Simulation summary

compound & symmetry & case & functional & remark & result \\
\hline
isolated F adatom on Pt(100) & - & - & r²SCAN+rVV10 & this method missed its lab check on barriers; a lower route may have been missed & hopping diffusion barrier in the easiest direction 0.269 eV \\
the aqueous conversion of [Y(SO4)(OH)(H2O)6] (dodecahedral, singlet, ligand bound by 1 sulfuryl O) to [Y(SO4)(OH)(H2O)5] (pentagonal bipyramidal, singlet, ligand bound by 1 sulfuryl O) & - & balanced by liquid water; ligand, in any protonation state: sulfate & r²SCAN-D4/SMD//B3LYP-D4 with no outer waters & not checked against measurements & standard Gibbs energy change at 25 °C 14.9 kJ/mol \\
uncharged aqueous species [Ge(C$_7$H$_5$O$_3$)(OH)$_3$(H$_2$O)] & - & trigonal bipyramidal, singlet, ligand bound by 1 carboxyl O, protonated at phenolic O; ligand, in any protonation state: salicylate & B3LYP-D4/C-PCM with no outer waters & - & bond length from Ge to the ligand's carboxyl O 1.898 Å; shortest bond length from Ge to hydroxide 1.775 Å; longest bond length from Ge to hydroxide 1.781 Å; bond length from Ge to water 2.170 Å \\
bare rutile SnO2(110) & - & ordered monolayer of the phosphonic acid C11H26NO3P (R-PO(OH)2 → RPO3H* + H*, R = 11-aminoundecyl, H* on a surface anion) & BEEF-vdW on rev-vdW-DF2 geometries & this kind of calculation missed its lab check; sensitive to the slab's thickness; at one density or more, not every molecule is bonded to the surface; at one density or more, a proton has passed between the heads, so the equation gives their average form; at one density or more, protons moved, so the layer isn't quite the equation's product & packing density with the lowest energy per molecule (out of 2.33, 3.11 and 4.66) 2.33 molecules/nm² \\
an N vacancy near the interface of Al2SiO5 on GaN(0001) & - & 0.8 Å into the GaN from interface 2, the N face, (000-1), of GaN against Al2SiO5 & HISS & one site in one model; shallow levels aren't counted; includes a wider rearrangement of the stack & stable charge with the Fermi level at the VBM of GaN 3 e; stable charge with the Fermi level at the CBM of GaN 0.00 e \\
cubic AlOs & Pm-3m, #221 & freestanding [100]-oriented nanowire, 0.96 nm in diameter,, longitudinal transport at 300 K, one 16-atom Al$_8$Os$_8$ unit per period & PBEsol + non-self-consistent spin-orbit coupling on rescaled r²SCAN geometries & not checked against measurements; partly reconstructed from the ideal cut & ballistic conductance 8.74 G₀; ballistic conductance per cross-sectional area 0.944 ×10¹⁵ S/m²; ratio to the bulk's ballistic conductance per area 0.778; ratio to the bulk's conductivity (at the same constant relaxation time) 0.428 \\
Si$_2$H$_6$ on the Rh(111) surface at a hexafluoroacetylacetonate precoverage of 1.3 nm⁻² & - & 1.57 nm² cell, hfac: hexafluoroacetylacetonate & RPBE//rev-vdW-DF2 & the same calculation in rev-vdW-DF2 missed its lab check on clean surfaces; it may split as it lands & adsorption energy (negative if bound) 0.12 eV \\
hydroxyl-terminated hexagonal La$_2$O$_3$(0001) with a surface OH density of 10.0 nm⁻² & - & S atom (in SH; bonded to H, and to La of the surface; accepting 5 H bonds from O) of reacted H2S (split into SH (on La) and H (on O)), adsorbate coverage of 0.83 per nm² & HSE06 ΔSCF on r²SCAN+rVV10 geometries & its lab check passed, but had no case like this; one of several forms of this termination; the surface is metastable, as it has a lower form; other products may be lower; a little less sure, as it converged slowly & core-level S 2p3/2 binding energy (from the vacuum level of the adsorbate-free surface, calibrated to one measured line) 164.75 eV \\
OH⁻ attack on Si(SiH$_3$)$_3$–Br (molecular model of silicon after a halogen etch) in water with rupture of the Si–Br bond & - & direct reaction in 1 M etchant without forming an adduct, 3 extra explicit solvent waters & r²SCAN-D4/SMD//B3LYP-D4 & this method missed its lab check; the change with temperature is unreliable; rough, as its top isn't a saddle & log10 of the Eyring rate per bond in s⁻¹ (80 °C, 1 mol/L of etchant) 6.8 \\
unmodified β-Mo$_2$N(001) surface & - & etch step CH3F(g) → CH3 (on 1 Mo) + F (on 1 Mo) (CH3F breaking its C-F bond), 1.44 nm² supercell & r²SCAN+rVV10 & not checked against measurements; r2SCAN+rVV10's magnetism here may be an artefact; the surface is metastable, as it has a lower form & reaction energy (from the separated reactants to the product) -2.51 eV \\
4H-SiC & - & substitutional aluminum impurity at the carbon site, at the k site of C, total magnetic moment 0 μ_B for q = +5 and 1 μ_B for q = +4 & r²SCAN & it has rearranged away from the named sites; an unsure charge correction; one charge would lose its carrier to a band; this method missed its lab check & transition level above valence band (+5/+4) -0.34 eV; transition level below conduction band (+5/+4) 2.95 eV \\
hydroxylated (101) face of α-cristobalite SiO$_2$ with 4.9 OH nm⁻² present as single silanols & - & band of the O-C stretch of CH bonded to two C and O (mixed with the Si-O stretch of OH bonded to Si; the lower in wavenumber of 2 such; one mode per cell) at the reacting site after the step O-SiMe3* + [AlMe2(OiPr)]2 → O-Al2Me3(OiPr)2* + SiMe4 (earlier: SiMe3(NMe2) binds at O-H and loses NMe2 as HNMe2), 1.6 nm² surface cell & rev-vdW-DF2 & the product may have lower forms & mean length of the stretching bonds 1.458 Å \\
Si2N2O & Cmc21 & Cr on Si's site, charge -1, spin 3/2, about C1 symmetry, nucleus: Si with 1 O at 1.63 Å and 3 N at 1.68 to 1.74 Å, 3.17 Å from the atom with the most spin & DD-PBE0 on HSE06 geometries & the isotropic part lacks core polarization & isotropic ²⁹Si hyperfine coupling a -8.64 MHz; axial ²⁹Si hyperfine coupling b (A∥ = a + 2b) -0.78 MHz \\
thermal ALD of W on W(110) from WOF4, then H2 & - & doses: 10 Pa for 2 s then 100 Pa for 10 s, with 5 s purges & a mean-field microkinetic model on rev-vdW-DF2 (worse than guessing on published processes) & this model missed its lab check; saturation is unsure, as dense layers rebuild the surface; no growth of W; that may be false, as this functional puts deposition too far uphill & net W growth per cycle (100 °C) 0.00 atoms/nm²; net W growth per cycle (200 °C) 0.00 atoms/nm²; net W growth per cycle (300 °C) 0.00 atoms/nm²; net W growth per cycle (400 °C) 0.0092 atoms/nm² \\
InN (000-1) surface, 2×2, In adatoms, otherwise adsorbate-free & - & reaction GaCl(g) → GaCl* (adsorption of a growth species), 1.30 nm² supercell & rev-vdW-DF2//r²SCAN+rVV10 & not checked against measurements; a bond of the slab itself opens & adsorption energy (negative if bound) -2.79 eV \\
amorphous gallium zinc oxide with an atomic Ga:Zn ratio of 2:1 & - & O atom (bonded to 2 Ga and 1 Zn; 3.68 Å from the defect) at an O vacancy (charge +2; the missing O was bonded to 2 Ga and 1 Zn; nearest metals Ga at 1.9 Å, Ga at 2.2 Å, Zn at 2.5 Å, Ga at 3.4 Å and Ga at 3.5 Å) & HSE06 on r²SCAN geometries & such values missed their lab check; a learned potential made the glass & quadrupole coupling C_Q of ¹⁷O 4.85 MHz \\
β-Si3N4(0001) with 6.0 NH2 and 6.0 NH per nm² & - & reaction Ta-N-H* + AlCl3 → Ta-N-AlCl2* + HCl (next cycle's ligand exchange; following N-H* + TaCl5 → N-TaCl4* + HCl and then N-TaCl4* + NH3 → N-TaCl3(NH2)* + HCl and then N-TaCl3(NH2)* + NH3 → N-TaCl2(NH2)2* + HCl and then N-TaCl2(NH2)2* + NH3 → N-TaCl(NH2)3* + HCl and then N-TaCl(NH2)3* + NH3 → N-Ta(NH2)4* + HCl; the grafted Ta is bonded to one NH of the surface), 1.50 nm² cell & RPBE//r²SCAN+rVV10 & not checked against measurements & adsorption energy before reaction (negative if bound) -1.70 eV; reaction energy (from the separated reactants to the separated products) -0.15 eV; reaction energy (from the separated reactants to the separated products, at the best site found) -0.73 eV; reaction energy (from the separated reactants to the adsorbed products, before desorption) -1.32 eV; desorption energy of the gaseous product 1.17 eV \\
bare θ-TaN(0001), ending in Ta & - & ordered monolayer of the carboxylic acid C5H10O2 (R-COOH → RCOO* + ½ H2, R = butyl), 5.38 molecules per nm², 2 per cell & optB88-vdW on rev-vdW-DF2 geometries & not checked against measurements; noisy by about 0.05 eV & work function of the uncoated surface 5.26 eV \\
BN & F-43m & interstitial N, charge 0, D2 but nearly D2d symmetry, atom: the defect's N, with 1 N and 2 B as neighbours & r²SCAN & - & single-atom (Einstein) wavenumber (stiffest axis, with all other atoms held) 1305 cm-1; single-atom (Einstein) wavenumber (middle axis, with all other atoms held) 1050 cm-1; single-atom (Einstein) wavenumber (softest axis, with all other atoms held) 528 cm-1 \\
tetragonal WSi$_2$ & I4/mmm, #139 & interstitial nitrogen diffusion, direction of maximum diffusivity, lying in (001), in 1 bar NH$_3$ + 1 bar H$_2$, extrapolated from the dilute limit ignoring compound formation & RPBE + harmonic transition-state theory on rescaled r²SCAN geometries and vibrations & not checked against measurements & log10 of the permeability in atoms/(m s) (100 °C) -38.9; log10 of the permeability in atoms/(m s) (400 °C) -11.1; log10 of the permeability in atoms/(m s) (800 °C) 1.8 \\
In$_2$O$_3$ (amorphous) & - & reaction In-O + HBr → In-Br + H-O of one molecule with one In-O bond, for one 2.24 Å bond chosen as representative, with 6 O around the In under attack and 4 In around the leaving O, at 90°, 110° and 167° to the bond & r²SCAN+rVV10 & this method missed its lab check on reaction energies; a learned potential made the glass; other bonds change too; the search is unsure in glasses with a metal; the molecule falls apart with no barrier; the energy may include a settling of the glass & free energy of reaction (each gas at 1 bar, 25 °C) 2.21 eV; free energy of reaction (each gas at 1 bar, 400 °C) 2.85 eV; free energy of reaction (each gas at 1 bar, 900 °C) 3.68 eV \\
vacuum-separated Hf$_{0.5}$Zr$_{0.5}$O$_2$ (101) slab containing 6 cation planes and constructed from the tetragonal structure (space group P42/nmc) & - & indexed on a 3.6 × 3.6 × 5.2 Å cell, Hf and Zr in alternate planes, bare, doped with 1 Ta for Hf and 1 N for O per 45 Å² cell, dopants in the outermost cation layer & one-shot HSE06 on r²SCAN+rVV10 orbitals and geometries & not checked against measurements; the doped film is only metastable & solution energy (taking up monoclinic TaON and giving off monoclinic HfO2) 0.039 eV per Ta \\
amorphous gallium zinc oxide with an atomic Ga:Zn ratio of 1:1 & - & Ga atom (neighbours O at 1.79, 1.85 and 1.87 Å; H at 1.64 Å; nearest metal Zn at 3.01 Å; 1.64 Å from the defect) at an O vacancy holding one H (charge 0; as H on metal; the missing O was bonded to 2 Ga and 1 Zn; nearest metals Ga at 1.7 Å, Ga at 1.9 Å, Zn at 2.3 Å, Zn at 3.0 Å and Zn at 3.3 Å) & LAK on r²SCAN geometries & a learned potential made the glass; it may ionize in a larger cell; this form is never the stable one in HSE06 & net s spin on the atom (in its PAW sphere) 0.034 electrons; net p spin on the atom (in its PAW sphere) 0.048 electrons; net d spin on the atom (in its PAW sphere) 0.005 electrons \\
CH$_3$CH$_2$OH* → CH$_2$CH$_2$OH* + H* on Mo(110) precovered with 10.7 CO/nm² & - & supercell area of 1.12 nm² & rev-vdW-DF2 & not checked against measurements & reaction energy (each species adsorbed separately) 0.20 eV \\